Computed values

Ni3CdO4, freestanding sheet
functional: PBEsol
remark: doubtful: it includes the strain energy of another functional's geometry
alloy formation energy referenced to the corresponding NiO and CdO sheets: 65.87 meV atom⁻¹